Ruddlesden-Popper-type Ca5Zr4O13, clamped (fixed-strain) response of stress-free Cmc2_1, a ≤ b on the ideal Ruddlesden-Popper axes, one domain, 0 K | PBEsol (remark: not checked against measurements) | static εr (E ∥ a): 29.2 | b-axis static k value: 29.2 | static relative permittivity along the c axis: 30.5